Relaxed structures from a DFT study of Al substituting for Mo at the coincidence interface of tetragonal MoSi2(110) with Ru(0001)

They can include metastable forms and reference structures, such as a clean host or a free molecule. Learned potentials proposed many of the starting structures, and made any amorphous part.

A periodic cell (AlMo41Ru76Si84), relaxed in r2SCAN with the first 40 atoms held:
202
Lattice="11.2827 3.9183 0 2.2264 11.755 0 -0.1415 0.4858 22.0889" pbc="T T T"
Ru 4.517 6.763 18.339
Ru 7.718 11.385 18.328
Ru 2.118 11.882 18.348
Ru 8.414 4.146 18.404
Ru 5.794 4.339 18.433
Ru 3.049 4.601 18.406
Ru 10.044 6.391 18.44
Ru 10.327 11.201 18.42
Ru 9.198 13.716 18.431
Ru 4.152 2.087 18.53
Ru 1.459 2.294 18.458
Ru 1.868 7.049 18.457
Ru 11.603 8.72 18.48
Ru 8.821 8.961 18.473
Ru 7.291 6.722 18.571
Ru 6.128 9.218 18.63
Ru 3.401 9.275 18.559
Ru 4.854 11.588 18.589
Ru 11.992 13.379 18.613
Si 0.218 2.161 20.59
Si 4.746 4.825 20.564
Si 9.343 4.796 20.554
Si 2.537 6.048 20.6
Si 4.74 10 20.601
Si 9.266 10.03 20.606
Si 9.257 12.56 20.561
Mo 2.497 3.477 20.746
Mo 4.809 7.426 20.72
Si 2.464 8.647 20.668
Si 7.117 8.63 20.689
Mo 2.495 11.251 20.725
Mo 6.958 11.342 20.727
Mo 11.532 11.267 20.733
Si 4.717 12.712 20.682
Si 4.84 2.19 20.785
Mo 7.038 3.479 20.784
Si 7.064 5.976 20.786
Mo 9.29 7.379 20.767
Si 11.446 14.008 20.783
Si 11.501 8.676 20.881
Si 3.801 6.255 0.837
Si 6.025 10.166 0.841
Si 3.755 11.456 0.848
Si 8.265 11.467 0.842
Si 1.529 2.326 0.871
Si 6.071 2.339 0.901
Si 3.786 3.63 0.861
Si 8.312 3.628 0.868
Mo 1.539 4.943 0.888
Mo 6.04 4.944 0.894
Mo 10.57 4.93 0.897
Si 8.315 6.244 0.884
Si 1.511 7.542 0.861
Si 10.527 7.534 0.919
Si 6.039 7.551 0.864
Mo 3.781 8.848 0.871
Mo 8.283 8.868 0.878
Si 10.55 10.166 0.859
Mo 6.01 12.78 0.881
Mo 10.538 12.756 0.886
Si 12.814 14.078 0.876
Si 0.4 1.654 3.134
Mo 2.665 2.975 3.148
Si 4.929 4.29 3.143
Si 9.455 4.283 3.138
Si 2.653 5.581 3.141
Si 7.16 5.581 3.134
Mo 4.912 6.894 3.144
Si 2.666 8.204 3.114
Si 7.179 8.209 3.125
Si 11.705 8.207 3.141
Si 4.894 9.498 3.115
Si 9.412 9.501 3.131
Mo 2.647 10.805 3.145
Mo 7.158 10.813 3.14
Mo 11.679 10.809 3.143
Si 4.907 12.123 3.135
Si 9.424 12.122 3.134
Si 7.136 13.418 3.139
Si 11.657 13.413 3.127
Mo 7.184 2.976 3.152
Mo 9.429 6.892 3.154
Si 1.555 2.323 5.41
Si 6.07 2.331 5.409
Si 3.779 3.619 5.412
Si 8.303 3.62 5.404
Mo 1.532 4.934 5.401
Mo 6.044 4.947 5.413
Mo 10.579 4.913 5.414
Si 3.793 6.242 5.399
Si 8.322 6.237 5.405
Si 1.508 7.53 5.381
Si 6.031 7.536 5.39
Si 10.554 7.528 5.407
Mo 3.781 8.846 5.405
Mo 8.299 8.852 5.395
Si 6.057 10.171 5.386
Si 10.568 10.161 5.403
Si 3.768 11.454 5.405
Si 8.279 11.457 5.395
Mo 6.031 12.764 5.403
Mo 10.547 12.763 5.4
Si 12.814 14.077 5.397
Mo 7.192 2.978 7.644
Mo 9.448 6.872 7.646
Si 2.634 8.181 7.598
Si 7.209 8.196 7.631
Si 4.938 9.503 7.574
Si 9.421 9.491 7.647
Si 0.425 1.663 7.696
Mo 2.667 2.973 7.654
Si 4.933 4.278 7.675
Si 9.459 4.275 7.692
Si 2.65 5.561 7.705
Si 7.187 5.57 7.676
Mo 4.894 6.916 7.706
Si 11.694 8.18 7.66
Mo 2.681 10.769 7.709
Mo 7.138 10.797 7.681
Mo 11.708 10.807 7.673
Si 4.915 12.132 7.703
Si 9.415 12.117 7.666
Si 7.146 13.426 7.658
Si 11.657 13.408 7.656
Si 6.194 7.455 9.801
Al 3.778 8.846 9.846
Mo 8.324 8.841 9.846
Si 10.515 10.218 9.846
Mo 10.535 12.742 9.844
Si 8.369 13.992 9.848
Mo 1.496 4.855 9.891
Mo 6.063 4.941 9.876
Mo 10.614 4.901 9.884
Si 10.476 7.588 9.914
Mo 6.051 12.846 9.892
Si 12.647 14.129 9.898
Si 1.56 2.307 10.041
Si 3.845 3.648 9.967
Si 3.764 6.205 10.042
Si 8.35 6.183 10.047
Si 3.815 11.438 9.969
Si 8.297 3.684 10.077
Si 1.476 7.408 10.146
Si 6.218 10.202 10.056
Si 8.289 11.451 10.078
Ru 4.757 10.062 11.873
Ru 5.561 2.851 12.015
Ru 11.421 7.033 11.986
Ru 3.222 7.707 12.017
Ru 2.865 3.047 12.061
Ru 10.24 9.536 12.092
Ru 3.578 12.496 12.108
Ru 7.213 5.058 12.221
Ru 4.419 5.257 12.178
Ru 8.722 7.295 12.171
Ru 5.957 7.545 12.166
Ru 7.526 9.858 12.197
Ru 2.061 10.248 12.162
Ru 11.734 11.912 12.226
Ru 9.132 12.105 12.239
Ru 10.578 14.29 12.195
Ru 9.829 4.867 12.299
Ru 1.733 5.539 12.271
Ru 6.388 12.212 12.271
Ru 4.196 2.099 14.249
Ru 4.534 6.868 14.223
Ru 11.566 8.692 14.239
Ru 6.066 9.133 14.242
Ru 3.385 9.329 14.231
Ru 10.374 11.123 14.249
Ru 4.888 11.573 14.235
Ru 1.474 2.322 14.258
Ru 8.444 4.152 14.35
Ru 5.773 4.36 14.283
Ru 2.992 4.558 14.27
Ru 10.043 6.473 14.265
Ru 7.278 6.673 14.252
Ru 1.837 7.096 14.311
Ru 8.83 8.905 14.29
Ru 7.641 11.379 14.339
Ru 2.166 11.81 14.264
Ru 11.942 13.465 14.277
Ru 9.134 13.71 14.264
Ru 2.894 2.996 16.347
Ru 9.891 4.877 16.298
Ru 4.446 5.247 16.271
Ru 3.266 7.784 16.344
Ru 4.781 10.012 16.348
Ru 11.784 11.87 16.341
Ru 9.101 12.102 16.284
Ru 3.607 12.479 16.344
Ru 5.592 2.783 16.375
Ru 7.161 5.126 16.389
Ru 1.705 5.492 16.373
Ru 11.465 7.129 16.377
Ru 8.716 7.338 16.357
Ru 5.969 7.561 16.379
Ru 10.256 9.58 16.384
Ru 7.491 9.776 16.362
Ru 2.081 10.216 16.379
Ru 6.305 12.277 16.385
Ru 10.638 14.302 16.381

A periodic cell (AlMo41Ru76Si84), relaxed in r2SCAN with the first 40 atoms held:
202
Lattice="11.2827 3.9183 0 2.2264 11.755 0 -0.1415 0.4858 22.0889" pbc="T T T"
Ru 4.517 6.763 18.339
Ru 7.718 11.385 18.328
Ru 2.118 11.882 18.348
Ru 8.414 4.146 18.404
Ru 5.794 4.339 18.433
Ru 3.049 4.601 18.406
Ru 10.044 6.391 18.44
Ru 10.327 11.201 18.42
Ru 9.198 13.716 18.431
Ru 4.152 2.087 18.53
Ru 1.459 2.294 18.458
Ru 1.868 7.049 18.457
Ru 11.603 8.72 18.48
Ru 8.821 8.961 18.473
Ru 7.291 6.722 18.571
Ru 6.128 9.218 18.63
Ru 3.401 9.275 18.559
Ru 4.854 11.588 18.589
Ru 11.992 13.379 18.613
Si 0.218 2.161 20.59
Si 4.746 4.825 20.564
Si 9.343 4.796 20.554
Si 2.537 6.048 20.6
Si 4.74 10 20.601
Si 9.266 10.03 20.606
Si 9.257 12.56 20.561
Mo 2.497 3.477 20.746
Mo 4.809 7.426 20.72
Si 2.464 8.647 20.668
Si 7.117 8.63 20.689
Mo 2.495 11.251 20.725
Mo 6.958 11.342 20.727
Mo 11.532 11.267 20.733
Si 4.717 12.712 20.682
Si 4.84 2.19 20.785
Mo 7.038 3.479 20.784
Si 7.064 5.976 20.786
Mo 9.29 7.379 20.767
Si 11.446 14.008 20.783
Si 11.501 8.676 20.881
Si 3.794 6.263 0.838
Si 6.018 10.173 0.843
Si 3.749 11.463 0.85
Si 8.259 11.474 0.843
Si 1.522 2.334 0.872
Si 6.065 2.346 0.901
Si 3.778 3.638 0.86
Si 8.306 3.635 0.869
Mo 10.563 4.938 0.896
Mo 1.533 4.95 0.888
Mo 6.034 4.952 0.892
Si 8.309 6.253 0.883
Si 10.52 7.543 0.919
Si 1.505 7.55 0.864
Si 6.032 7.56 0.865
Mo 3.774 8.856 0.874
Mo 8.277 8.877 0.878
Si 10.544 10.175 0.861
Mo 6.004 12.787 0.88
Mo 10.532 12.763 0.885
Si 12.808 14.085 0.877
Si 0.387 1.671 3.136
Mo 2.653 2.991 3.146
Si 4.917 4.304 3.136
Si 9.442 4.299 3.137
Si 2.639 5.598 3.143
Si 7.148 5.594 3.13
Mo 4.902 6.906 3.144
Si 2.656 8.218 3.125
Si 7.165 8.226 3.126
Si 11.691 8.224 3.144
Si 4.883 9.512 3.126
Si 9.399 9.518 3.133
Mo 2.634 10.82 3.147
Mo 7.146 10.829 3.143
Mo 11.666 10.826 3.147
Si 4.895 12.138 3.136
Si 9.41 12.138 3.136
Si 7.125 13.432 3.138
Si 11.645 13.428 3.13
Mo 7.172 2.99 3.15
Mo 9.415 6.91 3.153
Si 1.532 2.347 5.413
Si 6.051 2.35 5.41
Si 3.756 3.637 5.404
Si 8.29 3.644 5.407
Mo 1.517 4.949 5.405
Mo 6.032 4.954 5.413
Mo 10.551 4.954 5.405
Si 3.776 6.261 5.397
Si 8.307 6.262 5.397
Si 1.496 7.557 5.396
Si 6.012 7.558 5.391
Si 10.534 7.553 5.413
Mo 3.771 8.859 5.409
Mo 8.286 8.864 5.395
Si 6.032 10.188 5.403
Si 10.548 10.185 5.404
Si 3.75 11.475 5.399
Si 8.257 11.478 5.402
Mo 6.008 12.797 5.403
Mo 10.521 12.8 5.408
Si 12.803 14.101 5.4
Si 4.89 4.289 7.629
Si 7.169 5.617 7.614
Si 7.173 8.239 7.628
Mo 7.138 10.84 7.636
Mo 11.665 10.821 7.642
Si 11.64 13.431 7.641
Si 0.405 1.686 7.688
Mo 2.652 3.014 7.693
Mo 7.16 3.034 7.702
Si 9.444 4.295 7.704
Si 2.619 5.606 7.702
Mo 4.898 6.893 7.692
Mo 9.402 6.885 7.696
Si 2.631 8.227 7.672
Si 11.662 8.219 7.672
Si 4.895 9.536 7.666
Si 9.388 9.526 7.654
Mo 2.638 10.835 7.65
Si 9.394 12.135 7.676
Si 4.897 12.15 7.68
Si 7.127 13.437 7.667
Si 6.014 7.712 9.784
Si 10.495 10.278 9.847
Mo 10.534 12.772 9.84
Si 12.738 14.083 9.848
Mo 1.455 4.931 9.897
Al 5.98 4.942 9.87
Mo 10.617 4.929 9.884
Si 10.456 7.655 9.948
Mo 3.758 8.898 9.866
Mo 8.262 8.88 9.85
Si 3.793 11.399 9.93
Mo 6.011 12.835 9.888
Si 8.342 13.906 9.882
Si 1.539 2.336 10.043
Si 3.758 3.663 10.002
Si 3.664 6.37 10.012
Si 8.371 3.658 10.097
Si 8.354 6.251 10.078
Si 1.505 7.537 10.061
Si 6.045 10.221 10.065
Si 8.221 11.428 10.082
Ru 7.253 5.042 11.985
Ru 4.41 5.25 11.979
Ru 11.444 7.028 11.982
Ru 3.641 12.477 12.033
Ru 5.588 2.796 12.078
Ru 2.891 2.998 12.115
Ru 10.277 9.518 12.057
Ru 2.123 10.218 12.117
Ru 8.755 7.311 12.188
Ru 5.983 7.517 12.155
Ru 3.231 7.727 12.216
Ru 7.512 9.838 12.201
Ru 4.81 10.018 12.188
Ru 11.771 11.895 12.201
Ru 9.149 12.093 12.218
Ru 10.597 14.261 12.21
Ru 9.878 4.857 12.284
Ru 1.739 5.559 12.284
Ru 6.377 12.185 12.282
Ru 5.776 4.378 14.222
Ru 3.022 4.56 14.239
Ru 7.3 6.638 14.239
Ru 4.575 6.817 14.229
Ru 11.578 8.691 14.242
Ru 10.39 11.116 14.247
Ru 2.188 11.794 14.247
Ru 4.2 2.082 14.26
Ru 1.478 2.302 14.264
Ru 8.437 4.158 14.3
Ru 10.057 6.459 14.269
Ru 1.829 7.079 14.348
Ru 8.843 8.915 14.282
Ru 6.094 9.102 14.253
Ru 3.378 9.327 14.289
Ru 7.657 11.365 14.336
Ru 4.897 11.591 14.28
Ru 11.962 13.45 14.26
Ru 9.144 13.693 14.258
Ru 2.9 2.997 16.336
Ru 9.893 4.859 16.288
Ru 4.46 5.228 16.262
Ru 11.781 11.874 16.349
Ru 9.105 12.097 16.285
Ru 5.604 2.797 16.364
Ru 7.164 5.113 16.369
Ru 1.716 5.476 16.379
Ru 11.469 7.122 16.376
Ru 8.722 7.332 16.352
Ru 5.983 7.535 16.376
Ru 3.277 7.76 16.353
Ru 10.263 9.577 16.383
Ru 7.507 9.767 16.367
Ru 4.794 10.006 16.375
Ru 2.074 10.222 16.383
Ru 6.317 12.274 16.386
Ru 3.604 12.477 16.354
Ru 10.643 14.308 16.362

A periodic cell (AlMo41Ru76Si84), relaxed in r2SCAN with the first 40 atoms held:
202
Lattice="11.2827 3.9183 0 2.2264 11.755 0 -0.1415 0.4858 22.0889" pbc="T T T"
Ru 4.517 6.763 18.339
Ru 7.718 11.385 18.328
Ru 2.118 11.882 18.348
Ru 8.414 4.146 18.404
Ru 5.794 4.339 18.433
Ru 3.049 4.601 18.406
Ru 10.044 6.391 18.44
Ru 10.327 11.201 18.42
Ru 9.198 13.716 18.431
Ru 4.152 2.087 18.53
Ru 1.459 2.294 18.458
Ru 1.868 7.049 18.457
Ru 11.603 8.72 18.48
Ru 8.821 8.961 18.473
Ru 7.291 6.722 18.571
Ru 6.128 9.218 18.63
Ru 3.401 9.275 18.559
Ru 4.854 11.588 18.589
Ru 11.992 13.379 18.613
Si 0.218 2.161 20.59
Si 4.746 4.825 20.564
Si 9.343 4.796 20.554
Si 2.537 6.048 20.6
Si 4.74 10 20.601
Si 9.266 10.03 20.606
Si 9.257 12.56 20.561
Mo 2.497 3.477 20.746
Mo 4.809 7.426 20.72
Si 2.464 8.647 20.668
Si 7.117 8.63 20.689
Mo 2.495 11.251 20.725
Mo 6.958 11.342 20.727
Mo 11.532 11.267 20.733
Si 4.717 12.712 20.682
Si 4.84 2.19 20.785
Mo 7.038 3.479 20.784
Si 7.064 5.976 20.786
Mo 9.29 7.379 20.767
Si 11.446 14.008 20.783
Si 11.501 8.676 20.881
Si 3.798 6.267 0.836
Si 6.021 10.178 0.843
Si 3.752 11.468 0.849
Si 8.262 11.479 0.843
Si 1.526 2.338 0.873
Si 6.068 2.349 0.901
Si 3.782 3.642 0.861
Si 8.31 3.638 0.868
Mo 10.567 4.942 0.896
Mo 1.536 4.954 0.885
Mo 6.037 4.955 0.893
Si 8.311 6.256 0.884
Si 10.523 7.546 0.918
Si 1.508 7.553 0.863
Si 6.036 7.564 0.863
Mo 3.778 8.86 0.872
Mo 8.28 8.881 0.877
Si 10.548 10.178 0.86
Mo 6.007 12.791 0.88
Mo 10.536 12.767 0.885
Si 12.811 14.09 0.876
Si 0.394 1.679 3.134
Mo 2.658 3 3.147
Mo 7.18 2.993 3.15
Si 4.925 4.309 3.142
Si 9.448 4.307 3.137
Si 2.646 5.604 3.134
Si 7.155 5.6 3.133
Mo 4.907 6.915 3.141
Si 2.66 8.227 3.122
Si 7.171 8.233 3.126
Si 11.699 8.23 3.136
Si 4.889 9.521 3.122
Si 9.404 9.526 3.13
Mo 2.64 10.83 3.145
Mo 7.151 10.838 3.143
Mo 11.674 10.829 3.144
Si 4.9 12.147 3.138
Si 9.418 12.142 3.136
Si 7.129 13.441 3.14
Si 11.653 13.431 3.128
Mo 9.423 6.916 3.15
Si 1.542 2.359 5.418
Si 6.065 2.36 5.411
Si 8.299 3.649 5.4
Si 3.775 3.653 5.412
Mo 1.526 4.962 5.411
Mo 6.042 4.965 5.4
Mo 10.562 4.964 5.408
Si 3.796 6.277 5.382
Si 8.307 6.271 5.405
Si 1.511 7.567 5.393
Si 6.021 7.567 5.393
Si 10.534 7.559 5.393
Mo 3.774 8.879 5.396
Mo 8.295 8.876 5.391
Si 6.037 10.2 5.4
Si 10.554 10.193 5.4
Si 3.755 11.488 5.401
Si 8.262 11.488 5.402
Mo 6.01 12.818 5.413
Mo 10.542 12.787 5.405
Si 12.81 14.111 5.398
Mo 7.178 3.025 7.646
Si 2.673 5.641 7.63
Si 7.186 8.249 7.615
Si 11.648 8.226 7.594
Mo 7.143 10.849 7.632
Si 11.646 13.445 7.64
Si 0.412 1.694 7.704
Mo 2.637 3.054 7.734
Si 4.93 4.319 7.682
Si 9.447 4.313 7.689
Si 7.174 5.612 7.668
Mo 4.895 6.917 7.658
Mo 9.446 6.924 7.685
Si 2.649 8.241 7.67
Si 4.903 9.544 7.66
Si 9.391 9.547 7.661
Mo 2.648 10.843 7.655
Mo 11.691 10.814 7.693
Si 4.904 12.158 7.691
Si 9.397 12.154 7.671
Si 7.133 13.457 7.663
Al 1.482 4.889 9.8
Si 6.073 7.614 9.754
Mo 10.529 12.793 9.835
Si 8.373 14.013 9.838
Si 12.723 14.106 9.842
Mo 10.6 4.925 9.89
Mo 6.065 4.995 9.881
Mo 3.777 8.887 9.861
Mo 8.26 8.91 9.851
Si 10.427 10.342 9.885
Si 3.796 11.389 9.949
Mo 6.034 12.836 9.892
Si 3.936 3.621 10.023
Si 8.277 6.214 10.033
Si 10.34 7.592 10.007
Si 1.572 2.257 10.073
Si 8.319 3.704 10.08
Si 3.853 6.361 10.089
Si 1.544 7.591 10.076
Si 6.051 10.193 10.053
Si 8.198 11.472 10.08
Ru 11.479 7.064 11.936
Ru 5.588 2.845 12.017
Ru 2.905 3.002 12.079
Ru 4.402 5.245 12.15
Ru 8.735 7.282 12.145
Ru 10.239 9.53 12.079
Ru 2.119 10.226 12.107
Ru 3.625 12.462 12.069
Ru 7.224 5.043 12.221
Ru 1.721 5.529 12.158
Ru 5.956 7.5 12.153
Ru 3.229 7.728 12.213
Ru 7.496 9.833 12.2
Ru 4.809 10.013 12.179
Ru 11.743 11.891 12.186
Ru 9.137 12.097 12.22
Ru 10.592 14.287 12.198
Ru 9.843 4.84 12.291
Ru 6.377 12.183 12.28
Ru 4.203 2.095 14.246
Ru 2.983 4.546 14.239
Ru 4.555 6.83 14.249
Ru 11.572 8.683 14.206
Ru 10.381 11.115 14.244
Ru 2.175 11.794 14.249
Ru 1.48 2.31 14.26
Ru 8.457 4.14 14.348
Ru 5.776 4.362 14.278
Ru 10.053 6.462 14.25
Ru 7.292 6.656 14.255
Ru 1.815 7.052 14.303
Ru 8.82 8.897 14.281
Ru 6.085 9.101 14.258
Ru 3.372 9.322 14.282
Ru 7.653 11.364 14.334
Ru 4.894 11.585 14.282
Ru 11.954 13.446 14.255
Ru 9.144 13.693 14.258
Ru 2.894 2.995 16.342
Ru 9.898 4.869 16.297
Ru 4.44 5.227 16.273
Ru 3.258 7.76 16.349
Ru 11.787 11.861 16.338
Ru 9.102 12.094 16.283
Ru 5.601 2.779 16.37
Ru 7.167 5.119 16.388
Ru 1.704 5.473 16.368
Ru 11.465 7.129 16.371
Ru 8.724 7.329 16.35
Ru 5.98 7.543 16.388
Ru 10.26 9.571 16.376
Ru 7.5 9.769 16.37
Ru 4.789 10.004 16.372
Ru 2.069 10.219 16.378
Ru 6.315 12.274 16.381
Ru 3.601 12.479 16.352
Ru 10.645 14.29 16.375

A periodic cell (AlMo41Ru76Si84), relaxed in r2SCAN with the first 40 atoms held:
202
Lattice="11.2827 3.9183 0 2.2264 11.755 0 -0.1415 0.4858 22.0889" pbc="T T T"
Ru 4.517 6.763 18.339
Ru 7.718 11.385 18.328
Ru 2.118 11.882 18.348
Ru 8.414 4.146 18.404
Ru 5.794 4.339 18.433
Ru 3.049 4.601 18.406
Ru 10.044 6.391 18.44
Ru 10.327 11.201 18.42
Ru 9.198 13.716 18.431
Ru 4.152 2.087 18.53
Ru 1.459 2.294 18.458
Ru 1.868 7.049 18.457
Ru 11.603 8.72 18.48
Ru 8.821 8.961 18.473
Ru 7.291 6.722 18.571
Ru 6.128 9.218 18.63
Ru 3.401 9.275 18.559
Ru 4.854 11.588 18.589
Ru 11.992 13.379 18.613
Si 0.218 2.161 20.59
Si 4.746 4.825 20.564
Si 9.343 4.796 20.554
Si 2.537 6.048 20.6
Si 4.74 10 20.601
Si 9.266 10.03 20.606
Si 9.257 12.56 20.561
Mo 2.497 3.477 20.746
Mo 4.809 7.426 20.72
Si 2.464 8.647 20.668
Si 7.117 8.63 20.689
Mo 2.495 11.251 20.725
Mo 6.958 11.342 20.727
Mo 11.532 11.267 20.733
Si 4.717 12.712 20.682
Si 4.84 2.19 20.785
Mo 7.038 3.479 20.784
Si 7.064 5.976 20.786
Mo 9.29 7.379 20.767
Si 11.446 14.008 20.783
Si 11.501 8.676 20.881
Si 3.792 6.26 0.837
Si 6.016 10.168 0.842
Si 3.746 11.46 0.849
Si 8.256 11.469 0.843
Si 1.521 2.33 0.869
Si 6.061 2.342 0.899
Si 3.777 3.635 0.861
Si 8.302 3.631 0.866
Mo 1.53 4.946 0.888
Mo 6.031 4.947 0.893
Mo 10.561 4.933 0.893
Si 8.306 6.249 0.884
Si 1.503 7.545 0.863
Si 10.517 7.539 0.919
Si 6.03 7.556 0.865
Mo 3.772 8.852 0.873
Mo 8.274 8.872 0.878
Si 10.542 10.169 0.859
Mo 6 12.783 0.88
Mo 10.529 12.759 0.884
Si 12.806 14.081 0.875
Si 0.382 1.663 3.125
Mo 2.647 2.983 3.145
Mo 7.168 2.981 3.147
Si 4.912 4.296 3.141
Si 9.436 4.293 3.125
Si 2.635 5.59 3.143
Si 7.142 5.588 3.133
Mo 4.895 6.902 3.146
Si 2.649 8.213 3.124
Si 7.162 8.216 3.127
Si 11.687 8.216 3.14
Si 4.877 9.506 3.126
Si 9.395 9.508 3.132
Mo 2.628 10.816 3.143
Mo 7.141 10.819 3.143
Mo 11.662 10.816 3.144
Si 4.891 12.129 3.134
Si 9.406 12.127 3.132
Si 7.12 13.423 3.138
Si 11.642 13.417 3.125
Mo 9.413 6.9 3.152
Si 1.537 2.341 5.396
Si 6.045 2.339 5.409
Si 3.757 3.628 5.412
Si 8.273 3.627 5.387
Mo 1.512 4.935 5.405
Mo 6.026 4.939 5.4
Mo 10.547 4.938 5.41
Si 8.291 6.248 5.404
Si 3.77 6.254 5.395
Si 1.492 7.546 5.393
Si 6 7.545 5.397
Si 10.529 7.546 5.407
Mo 8.283 8.844 5.401
Mo 3.751 8.87 5.411
Si 6.027 10.176 5.404
Si 10.546 10.172 5.402
Si 3.744 11.465 5.398
Si 8.253 11.463 5.399
Mo 5.998 12.786 5.402
Mo 10.52 12.78 5.394
Si 12.79 14.087 5.393
Si 0.4 1.688 7.603
Si 9.4 4.277 7.616
Mo 4.88 6.887 7.648
Si 7.168 8.224 7.624
Mo 7.129 10.831 7.632
Mo 11.661 10.813 7.638
Si 11.628 13.416 7.639
Mo 2.609 2.975 7.709
Mo 7.171 3.007 7.666
Si 4.9 4.294 7.673
Si 2.618 5.583 7.696
Si 7.143 5.595 7.675
Mo 9.424 6.863 7.706
Si 2.631 8.198 7.676
Si 11.652 8.215 7.681
Si 4.895 9.505 7.669
Si 9.385 9.52 7.653
Mo 2.612 10.837 7.705
Si 4.891 12.128 7.687
Si 9.389 12.124 7.665
Si 7.115 13.428 7.656
Al 10.671 4.89 9.835
Si 6.038 7.572 9.756
Mo 8.26 8.89 9.843
Si 10.488 10.291 9.835
Mo 10.522 12.768 9.833
Si 8.328 13.973 9.841
Mo 1.469 4.922 9.895
Mo 6.032 4.97 9.875
Mo 3.78 8.826 9.875
Si 3.881 11.297 9.938
Mo 6.017 12.817 9.885
Si 12.757 13.913 9.872
Si 3.83 3.689 9.989
Si 3.744 6.27 10.034
Si 8.205 6.293 10.05
Si 10.424 7.705 9.985
Si 1.62 2.401 10.099
Si 8.248 3.67 10.118
Si 1.54 7.469 10.085
Si 6.08 10.158 10.068
Si 8.212 11.456 10.081
Ru 3.613 12.5 11.901
Ru 5.577 2.868 12.01
Ru 11.459 7.112 12.017
Ru 10.262 9.535 12.045
Ru 2.903 3.055 12.104
Ru 2.117 10.22 12.12
Ru 9.852 4.855 12.153
Ru 7.218 5.057 12.203
Ru 4.413 5.288 12.173
Ru 8.74 7.309 12.153
Ru 5.956 7.534 12.165
Ru 3.24 7.723 12.237
Ru 7.513 9.851 12.201
Ru 4.811 10.029 12.173
Ru 11.767 11.907 12.194
Ru 9.136 12.111 12.222
Ru 10.596 14.272 12.204
Ru 1.755 5.565 12.29
Ru 6.388 12.201 12.273
Ru 4.208 2.1 14.246
Ru 10.062 6.445 14.223
Ru 11.564 8.688 14.228
Ru 10.39 11.13 14.244
Ru 2.186 11.815 14.209
Ru 1.479 2.314 14.262
Ru 8.481 4.156 14.305
Ru 5.785 4.37 14.278
Ru 3.011 4.565 14.277
Ru 7.307 6.669 14.252
Ru 4.571 6.848 14.263
Ru 1.821 7.088 14.349
Ru 8.837 8.918 14.275
Ru 6.092 9.123 14.257
Ru 3.383 9.332 14.292
Ru 7.657 11.379 14.332
Ru 4.883 11.611 14.255
Ru 11.962 13.463 14.265
Ru 9.144 13.709 14.253
Ru 2.898 2.992 16.347
Ru 9.906 4.872 16.28
Ru 4.46 5.238 16.282
Ru 8.738 7.332 16.344
Ru 9.103 12.106 16.281
Ru 3.597 12.484 16.343
Ru 5.601 2.785 16.371
Ru 7.181 5.118 16.378
Ru 1.707 5.481 16.378
Ru 11.463 7.122 16.374
Ru 5.987 7.554 16.39
Ru 3.272 7.772 16.361
Ru 10.261 9.585 16.38
Ru 7.509 9.776 16.365
Ru 4.794 10.02 16.367
Ru 2.074 10.235 16.378
Ru 11.781 11.88 16.351
Ru 6.315 12.278 16.382
Ru 10.644 14.31 16.369
